When Tl-doped Si₃Ge (P-4m2, 3.12% of Ge sites substituted, 3.8×10²⁰ cm⁻³) (long-range-ordered alloy, regularly spaced neutral dopants, constrained to the pristine r2SCAN cell, no SO coupling) is calculated with HSE06 on r2SCAN geometries (remark: not checked against measurements), the energy of the conduction-band valley on the Γ→Z line at 0.33 of its length relative to the CB minimum, undoped host is 0.180 eV and the Δ(E_valley − E_CBM) on doping for the conduction valley at fraction 0.33 from Γ toward Z is 0.009 eV.
We ran TASK on r2SCAN geometries on Zn-doped Si₃Ge (P-4m2, 6.25% of Ge sites substituted, 7.5×10²⁰ cm⁻³) (long-range-ordered alloy, regularly spaced neutral dopants, constrained to the pristine r2SCAN cell, no SO coupling) (remark: not checked against measurements) and found that its energy of the conduction-band valley on the Γ→Z line at 0.33 of its length relative to the CB minimum, undoped host is 0.254 eV and its Δ(E_valley − E_CBM) on doping for the conduction valley at fraction 0.33 from Γ toward Z is -0.023 eV.
When Ti-doped Si₃Ge (P-4m2, 6.25% of Ge sites substituted, 7.5×10²⁰ cm⁻³) (long-range-ordered alloy, regularly spaced neutral dopants, constrained to the pristine r2SCAN cell, no SO coupling) is calculated with r2SCAN (remark: not checked against measurements), the energy of the conduction-band valley on the Γ→Z line at 0.33 of its length relative to the CB minimum, undoped host is 0.189 eV.